Computed values

| compound | system | functional | remark | shift of the onset of the O K-edge absorption (relative to the same atom without the defect) [eV] | shift of the centroid of the O K-edge absorption (relative to the same atom without the defect) [eV] |
|---|---|---|---|---|---|
| amorphous InGaZnO4 | O atom (of a hydroxyl; neighbours Zn at 2.00 Å (which has 4 O), Zn at 2.03 Å (4 O), Zn at 2.04 Å (4 O); H at 0.978 Å; 0.98 Å from the defect) at interstitial H (charge +1; as a hydroxyl; nearest metals Zn at 2.3 Å, Zn at 2.6 Å, Zn at 2.6 Å, Zn at 2.7 Å and Ga at 2.8 Å) | r2SCAN with half a core hole | such values missed their lab check; a learned potential made the glass | 2.10 | 1.35 |